formula & symmetry & system & theory & result \\
\hline
rhombohedral AlAu2Ca (11-20) & R-3m, no. 166 & 4.5 Å film & DFT-HSE06 & workfunction 3.05 eV \\
orthorhombic AlGaInP3 & Cmc21, no. 36 & - & GAM & average electron effective mass 0.24 m0 \\